Simulation summary

Compound & Symmetry & Functional & Result & measured \\
\hline
La3YO6 & Ia-3, cubic & GW (G0W0 from r²SCAN) & calculated E_g 5.0 eV & - \\
Li2Fe(AsO4)(CO3) & P2_1/m, monoclinic & r²SCAN+U shifted to the HSE06 gap & refractive index n_b at 589 nm 1.72; refractive index at 589 nm normal to the bc plane 1.73; n (E ∥ c, λ = 589 nm) 1.84 & - \\
LiMnAs & P4/nmm, tetragonal & r²SCAN shifted to the HSE06 gap & static refractive index n(0) 2.91; high-frequency dielectric constant 8.44; refractive index n (λ = 589 nm) 3.49; long-wavelength birefringence 0.202; birefringence value (Δn) at λ = 589 nm 0.389; direct optical absorption onset E_onset at 1 μm⁻¹ 2.12 eV & - \\
BiSb2As & R3m & r²SCAN+rVV10 & ⟨ε_2^inter⟩ (800–2500 nm) 20 & - \\
LaZn2Ga4 & Cmmm & r2SCAN meta-GGA & Drude plasma energy ħΩ_p 6.09 eV; root mean square (RMS) electron velocity on the Fermi surface 8.78 ×10⁵ m/s; ρλ 12.9 ×10⁻¹⁶ Ω m²; smallest intraband plasma frequency 3.71 eV; max. plasma freq. 7.14 eV; ρ × λ (best axis) 10.3 ×10⁻¹⁶ Ω m² & - \\
Sr3Fe2O6 & R-3c & r²SCAN+U & occupation n_3d per Fe atom 5.7; occupied Fe 3d band centre relative to the VBM -5.74 eV; occupation n_2p per O atom 5.3; occupied O 2p band centre relative to the VBM -2.36 eV & - \\
tetragonal Ba2YCu3O6 & P4/mmm, tetragonal & HSE06 hybrid DFT & size of the largest magnetic moment inside any copper atomic sphere 0.67 μ_B & ordered moment = 0.64 μB (tetragonal, for Cu, Cu(2) plane site, neutron diffraction) \\
Rb3AuBi2 & C2/c, monoclinic & r²SCAN+rVV10 & heat of formation -0.4 eV atom⁻¹ & - \\
Ba2VO4 & I4/mmm & r2SCAN meta-GGA & antiferromagnetic ordering temperature 88 K; T_MFA 207 K; Curie–Weiss temperature -198 K; magnon energy bandwidth 121 meV; maximum magnon velocity 52 km s⁻¹ & - \\
SbP3O9 & Cc, monoclinic & r2SCAN meta-GGA & occupation n_2p per O atom 5.0; occupied O 2p band centre relative to the VBM -3.53 eV & - \\
Ba4PbSeBr2 & P2/m, monoclinic & HSE06 hybrid DFT & calculated E_g 0.0 eV & - \\
Mo2TeS3 & P3m1 & r²SCAN+rVV10 & effective hole mass parallel to the ab plane 0.83 m_0; m_h* along c 13 m_0 & - \\